First-principles data

ωB97M-V//ωB97X-D3(BJ) predicts that the reaction WF₅(SH)(g) + e⁻ → WF₄(SH)⁺(g) + F(g) + 2e⁻ (remark: not checked against measurements) has a minimum energy thermochemically required for the reaction at 0 K of 12.99 eV. ωB97M-V//ωB97X-D3(BJ) predicts that the gas-phase dissociative ionization e⁻ + ZnEt(SMe) → ZnEt⁺ + SMe + 2 e⁻ (remark: not checked against measurements) has a minimum energy thermochemically required for the reaction at 0 K of 10.30 eV. B2GP-PLYP-D3(BJ)//ωB97X-D3(BJ) predicts that the gas-phase ion-pair formation e⁻ + BBr3(thf) → BBr3⁻ + THF⁺ + e⁻ (thf: tetrahydrofuran) (remark: not checked against measurements) has a minimum energy thermochemically required for the reaction at 0 K of 9.33 eV. PBE0-D3(BJ)//ωB97X-D3(BJ) gives Cr(CO)₃⁻ formation from gaseous Cr(CO)₄ by electron-induced dipolar dissociation with loss of CO⁺ (remark: not checked against measurements; the double hybrid and the other functionals disagree; a ground state's spin is unsure) a minimum energy thermochemically required for the reaction at 0 K of 14.08 eV. B2GP-PLYP-D3(BJ)//ωB97X-D3(BJ) gives the reaction GeCl(OH)₂(g) + e⁻ → Ge(OH)₂⁺(g) + Cl(g) + 2e⁻ (remark: not checked against measurements) a minimum energy thermochemically required for the reaction at 0 K of 11.49 eV. r2SCAN-D4//ωB97X-D3(BJ) predicts that the gas-phase dissociative ionization e⁻ + SnMe3F → SnMe2F + CH3⁺ + 2 e⁻ (remark: not checked against measurements) has a minimum energy thermochemically required for the reaction at 0 K of 12.82 eV. PBE0-D3(BJ)//ωB97X-D3(BJ) predicts that the gas-phase dissociative electron attachment e⁻ + Ru(CO)3(tBu-dad) → Ru(CO)3⁻ + tBu-dad (tBu-dad: 1,4-di-tert-butyl-1,4-diazabutadiene) (remark: not checked against measurements) has a minimum energy thermochemically required for the reaction at 0 K of 0.93 eV. B2GP-PLYP-D3(BJ)//ωB97X-D3(BJ) predicts that the gas-phase dissociative electron attachment e⁻ + HfH(vinyl)3 → HfH(vinyl)2 + C2H3⁻ (remark: not checked against measurements) has a minimum energy thermochemically required for the reaction at 0 K of 3.24 eV. CCSD(T)//ωB97X-D3(BJ) predicts that the gas-phase dissociative ionization e⁻ + Mg(iPr)Cl → Mg(iPr)⁺ + Cl + 2 e⁻ (remark: not checked against measurements) has a minimum energy thermochemically required for the reaction at 0 K of 11.12 eV. ωB97M-V//ωB97X-D3(BJ) gives dissociative electron capture by BH₂(OH) in the gas phase giving BH₂ + OH⁻ (remark: not checked against measurements) a minimum energy thermochemically required for the reaction at 0 K of 4.82 eV. B2GP-PLYP-D3(BJ)//ωB97X-D3(BJ) predicts that the gas-phase dissociative electron attachment e⁻ + BBr3(SMe2) → BBr3⁻ + Me2S (remark: not checked against measurements) has a minimum energy thermochemically required for the reaction at 0 K of 0.02 eV. CCSD(T)//ωB97X-D3(BJ) gives electron-attachment-induced CF₃ loss from gas-phase Si(CF₃)Cl giving SiCl⁻ (remark: not checked against measurements) a minimum energy thermochemically required for the reaction at 0 K of 1.72 eV.